{"compound": "amorphous InGaZnO4 generated with a cooling rate of 270 K/ps", "system": "O atom (bonded to 1 In, 1 Ga and 1 Zn; 3.43 Å from the defect) at an O vacancy holding one H (charge -1; as H on metal; the missing O was bonded to 1 In, 1 Ga and 2 Zn; nearest metals Ga at 1.9 Å, Zn at 2.1 Å, In at 2.3 Å, Ga at 2.4 Å and Zn at 2.5 Å)", "method": "DFT-r2SCAN", "remark": "not checked against measurements; a learned potential made the glass; metals trap two of the electrons, and in HSE06 such forms are almost never as stable as charge +1; without the cell's charged background, about 0.2 eV higher per unit of positive charge; with the core hole its sign may differ", "O 1s binding energy shift without final-state effects, relative to the O average in the defect-free film [eV]": -0.23, "initial-state chemical shift of the O 1s XPS binding energy from the same atom's defect-free value [eV]": 0.02}
{"compound": "amorphous Al2O3 with 7.2 OH per nm²", "system": "reaction O-H* + Ta(NMe2)5 → O-Ta(NMe2)4* + HNMe2 (Ta(NMe2)5 = pentakis(dimethylamido)tantalum), 1.11 nm² cell, gas at 10 Pa", "method": "transition-state theory on ωB97M-V//r²SCAN+rVV10", "remark": "r2SCAN+rVV10 missed its lab check on sticking probabilities; crowded by its periodic images; includes a rearrangement of the surface; one patch of a glass that a learned potential made; other bonds change too; the slab has a lower form", "activation energy of the reaction from the adsorbed state, from the local Arrhenius slope at 250 °C [eV]": 0.46, "log10 of the first-order rate constant for reaction of the adsorbed species, in s⁻¹, at 250 °C": 10.7}
{"compound": "H2SO4-promoted Si–N hydrolysis of the silicon nitride model cluster Si(NH2)3-NH2 in water", "system": "with 3 extra water molecules treated explicitly, 1 mol L⁻¹ preassembled etchant, via an associative pathway", "method": "PBE0-D3(BJ)/SMD//B3LYP-D4", "remark": "this method missed its lab check", "Gibbs free energy of the fourth transition state (Si-N bond cleavage) relative to the separated reactants at 25 °C [kJ mol⁻¹]": -78.3, "Gibbs free energy of the product complex relative to the separated reactants at 25 °C [kJ mol⁻¹]": -179.6}
{"compound": "wurtzite AlN with 8.33% Hf on the cation sublattice and 8.33% C on the anion sublattice", "system": "0 GPa, Al44Hf4C4N44 quasirandom supercell, single configuration, one polar domain", "method": "DFT (LDA)", "remark": "the same calculation in r2SCAN+rVV10 missed its lab check", "d33 [pm/V]": 9.5, "d31 [pm/V]": -3.5, "d15 [pm/V]": -2.4, "d33,f (clamped film, along c) [pm/V]": 7.00}
{"compound": "a parallel bilayer of ZrSe2 on GaSe in AbbA CaB stacking", "system": "sites lettered from the bottom, anions in capitals, strained to a common lattice", "method": "DFT (LDA)", "remark": "not checked against measurements", "valence band edge referenced to the upper vacuum level [eV]": -5.661, "conduction band edge Ec relative to the vacuum level on the upper side [eV]": -5.444}
{"compound": "the gas-phase dissociative ionization e⁻ + ScOBr → ScO + Br⁺ + 2 e⁻", "method": "r²SCAN-D4//ωB97X-D3(BJ)", "remark": "not checked against measurements", "Eth (thermochemical, 0 K) [eV]": 16.07}
{"compound": "isolated neutral Tc–Rh atom pair", "system": "lowest electronic state found, classical scattering, repulsive part of the potential, vs. center-of-mass energy", "method": "scalar-relativistic CCSD(T)", "remark": "not checked against measurements", "momentum transfer cross-section σmt at a collision energy of 100 eV [Å²]": 4.46}
{"compound": "low-cristobalite SiO2(101) carrying 4.9 single (Q³) SiOH groups per 100 Å²", "system": "reaction O-InMe2* + O → O-InMe(CH2)* + OH (hydrogen abstraction by a radical; following O-H* + InMe3 → O-InMe2* + CH4; the grafted In is bonded to one O and one OH of the surface), cell area 1.63 nm²", "method": "RPBE//r²SCAN+rVV10", "remark": "not checked against measurements", "Ea (from the adsorbed state) [eV]": 0.15, "relative energy of the TS (separated reactants = 0) [eV]": -0.19, "ΔE‡_rev (adsorbed products → TS) [eV]": 0.13, "effective activation barrier E_eff (maximum height of any state above any preceding state, desorption included) [eV]": 0.18}
{"compound": "TiC", "space_group": "Fm-3m, no. 225", "system": "Ru_C center", "method": "DFT-r2SCAN", "remark": "not checked against measurements", "solution energy of Ru relative to bulk Ru and diamond [eV]": 6.08}
{"compound": "gas-phase reaction [SnMe2]2 → 2 SnMe2", "method": "ωB97M(2)//PBE0-D3(BJ)", "ΔH_diss(298 K) [kJ mol⁻¹]": 122.9}
{"compound": "the aqueous oxidation of the Si-Si bond of SiF-Si across the dimer of a nine-atom cage cut from Si(100) and capped with H (a cluster model of silicon) by H2O2", "system": "3 further explicit waters, etchant at 1 mol/L, multistep oxidation", "method": "LC-ωPBE-D3(BJ)/SMD//B3LYP-D4", "remark": "this method missed its lab check", "ΔGRC relative to isolated reactants (T = 25 °C) [kJ mol⁻¹]": 32.3, "free energy of the adduct intermediate relative to the isolated reactants at 25 °C [kJ mol⁻¹]": 81.6, "G(TS2) − G(separated reactants) at 25 °C (TS2: Si–O formation, Si–Si and O–O cleavage, 2 H transfers) [kJ mol⁻¹]": 105.5, "Gibbs free energy of the product complex relative to the separated reactants at 25 °C [kJ mol⁻¹]": -473.5}
{"compound": "Si3Ge (P-4m2) with In on 1.56% of the Ge sites (1.9×10²⁰ cm⁻³)", "system": "ordered alloy, periodic array of neutral dopants, at the undoped r2SCAN lattice, no spin-orbit coupling", "method": "LAK on r²SCAN geometries", "remark": "not checked against measurements", "shift of the lowest VBM sublevel (doped − undoped) [eV]": -0.184, "spectral weight (SW) of the lowest of the levels split from the top of the valence band [%]": 20, "ΔE on doping of the 2nd-lowest split VBM level [eV]": 0.087, "spectral weight carried by the second-lowest component of the split valence band maximum [%]": 78}